compound	space group	theory	result
BaSrHf2O6	Cmmm	optB88-vdW	theoretical band gap 3.63 eV
HfO₁₄SnTi₂Y₄	C2/m, #12	DFT-r2SCAN	volume 12.3 Å³ per atom